First-principles data

rhombohedral LAO (R-3c), vacancy–Ca defect pair (v_{Al}–Ca_{La}) by HSE06 (remark: a level of Ca_La–v_Al may be missing; shallow levels aren't counted) → minimum stable charge -4 e